| formula | space group | system | theory | remark | formation energy per atom [eV/atom] |
|---|---|---|---|---|---|
| As4Sb4TeSe5 | P2/m, monoclinic | - | rVV10 | - | -0.12 |
| HfVSn2O8 | Immm | - | r²SCAN+rVV10 | - | -2.55 |
| Y2Ni2Te | P-6m2, hexagonal | - | GGA-PBEsol | - | -0.80 |
| CoAlCl6 | C2 | sheet, 1 layer | SevenNet-l3i5 (machine-learned potential) | doubtful: it includes the strain energy of another functional's geometry | -1.00 |